{"formula": "orthorhombic Al₆CuRh₅", "sg": "Immm", "xc": "r2SCAN", "density of electronic states at ε_F [per eV per atom]": 0.30}